DFT results

1. tetragonal MoZr4N4 (I4/m): SOGGA reflectance at 589 nm 54.52 %, refractive index at 589 nm 3.064, extinction coefficient at 589 nm 3.230, refractive index at 193 nm 2.318, extinction coefficient at 193 nm 1.810
2. W5MoN6 (P3m1): HISS+SOC volume 11.4 Å³/atom
3. orthorhombic Co3MnTe2Se2 (Cmm2): r2SCAN meta-GGA (remark: doubtful) volume 22.5 Å³/atom
4. orthorhombic Ga2Pt4TiMg (Amm2), on the lattice of MgScPt4Ga2: r2SCAN meta-GGA mean distance to the nearest neighbour 2.596 Å, mean distance from the Ti site to its 13 nearest neighbours 2.921 Å
5. tetragonal PuLi3O4 (I4/mmm): HSE06 hybrid DFT (remark: doubtful) theoretical band gap 0.00 eV
6. monoclinic Ga8AsP3Sb4 (C2): r2SCAN meta-GGA volume 24.5 Å³/atom
7. orthorhombic ZnCuRhMg (Pmmm): optPBE-vdW volume 14.3 Å³/atom
8. WReS4 (P-3m1): rev-vdW-DF2 density of states within about 0.4 eV of the Fermi level 0.528 states/eV per atom